DFT (r2SCAN) gives HfFeIn5 (space group P4/mmm) a number of 5d electrons per hafnium atom in filled states of 3.2, a hafnium 5d band centre (filled states only, Fermi level at zero) of -2.49 eV, a number of 3d electrons per iron atom in filled states of 6.9, an iron 3d band centre (filled states only, Fermi level at zero) of -2.58 eV, a number of 5s electrons per indium atom in filled states of 1.1 and an indium 5s band centre (filled states only, Fermi level at zero) of -6.25 eV.
r2SCAN+rVV10 gives Sr5MnS6 (space group C2/m, monoclinic) a number of 3d electrons per manganese atom in filled states of 5.3, an occupied Mn 3d band centre relative to the VBM of -2.37 eV, a number of 3p electrons per sulfur atom in filled states of 5.4 and an occupied S 3p band centre relative to the VBM of -1.48 eV.
DFT (r2SCAN) predicts that CdIrTeO6 (space group P-31c, trigonal) has a mh (∥ ab) of 1.8 mₑ and an effective hole mass along the crystallographic c axis of 10 mₑ.
DFT (r2SCAN) predicts that La3Ag4Si4 (space group Immm) has a ⟨V_Bader⟩(La) of 22.7 Å3, a ⟨V_Bader⟩(Ag) of 21.8 Å3 and a ⟨V_Bader⟩(Si) of 21.6 Å3.
r2SCAN+U predicts that KCrW2O8 (space group P-3m1, trigonal) has an average K Bader charge of 0.89 e, an average Cr Bader charge of 2.02 e, an average W Bader charge of 3.02 e and an average O Bader charge of -1.12 e.
DFT (r2SCAN) predicts that SnGeMoO6 (space group P4_2nm, tetragonal) has an average Sn Bader charge of 2.60 e, an average Ge Bader charge of 2.55 e, an average Mo Bader charge of 2.36 e and an average O Bader charge of -1.25 e.
DFT (r2SCAN) predicts that Zr2IrAl8 (space group P4/mmm, tetragonal) has an ε2^inter(3 eV) of 15 and an ε2^inter(5 eV) of 13.
DFT (r2SCAN) predicts that Ca5Ag4Sn (space group P4/mmm, tetragonal) has an orbital-resolved DOS at EF for Ca 3d (eV⁻¹ per Ca atom) of 0.64, an orbital-resolved DOS at EF for Ag 4d (eV⁻¹ per Ag atom) of 0.027, an orbital-resolved DOS at EF for Sn 5s (eV⁻¹ per Sn atom) of 0.035 and an orbital-resolved DOS at EF for Sn 5p (eV⁻¹ per Sn atom) of 0.40.
DFT (r2SCAN) gives Sc2Ru5GeSi2 (space group P4/mbm, tetragonal) an optical reflectivity R at 450 nm of 50 %, an optical reflectivity R at 550 nm of 44 %, an optical reflectivity R at 633 nm of 44 % and an optical reflectivity R at 650 nm of 43 %.
r2SCAN shifted to the HSE06 gap gives Ca8AuP5 (space group I-4, tetragonal) a theoretical offset of the absorption onset above the band gap of 0.17 eV, a direct-transition absorption onset at α = 10 × 10⁴ cm⁻¹ of 1.92 eV, a direct contribution to the absorption coefficient at 589 nm of 13 per μm and a photovoltaic efficiency limit of a 0.5 μm film from direct optical transitions of 23.0 %.
DFT (r2SCAN) predicts that Nb2AuC (space group R3m, rhombohedral) has a reflection dip wavelength λ_dip of 440 nm and a R at the reflectance dip of 46 %.
r2SCAN+U+rVV10 predicts that Cs2TlCu2Cl6 (space group C2/m, monoclinic) has an unscreened Drude plasma energy of 1.49 eV, a smallest principal Drude plasma energy ħω_p of 0.67 eV, a first (lowest) plasmon energy of 1.17 eV, a threshold photon energy ħω_ib for interband absorption of 0.65 eV, a transparency window width above the plasmon energy of 0.26 eV and a solar absorptivity of the opaque material of 86 %.